| Formula | Theory | Remark | Mass per unit volume [g/cm^3] | E [GPa] | avg. CN of cations | Mean bond distance [Å] | Formation energy E_f [eV per atom] |
|---|---|---|---|---|---|---|---|
| amorphous Ta50Bi27Nb23 oxide | r2SCAN+rVV10 | a learned potential made the glass | 7.140 | 74.1 | 5.71 | 2.075 | -2.65 |
| non-crystalline Si₂₄.₃Y₆La₄.₉O₆₄.₉ | r2SCAN+rVV10 | a learned potential made the glass | 3.462 | 77.1 | 4.78 | 1.953 | -3.23 |